Computed values

* α-cristobalite SiO₂(101) surface with 4.9 single silanol groups per nm², band of the C-C stretch of CH bonded to two C and Ru (the lower in wavenumber of 2 such; one mode per cell) at the reacting site after the step O-H* + RuCp2 → O-Ru(C5H5)* + CpH, A_cell = 1.6 nm²: r2SCAN+rVV10 (remark: the product may have lower forms) mean bond distance of the stretching bonds 1.435 Å, k∥ (Cartesian, interatomic, along the bond) 27.6 eV/Å², proportion of the band due to the named motion 77 %